Simulation summary

Task: estimate the r2SCAN+rVV10, corrected for spin-orbit coupling result for zinc tantalate (space group P42/mnm).
Answer: formation enthalpy -2.83 eV atom⁻¹